First-principles data

We ran a thermal average over PBEsol's bands (fitted to HSE06's) on luzonite Ga3AlAs4 (space group P-43m) and found that its electrons' conductivity mass on HSE06's bands is 0.100 mₑ.
When O6SiZn4 (space group P3) (carriers: electrons) is calculated with a thermal average over PBEsol's bands (fitted to HSE06's), the electrons' conductivity mass on HSE06's bands is 0.354 mₑ.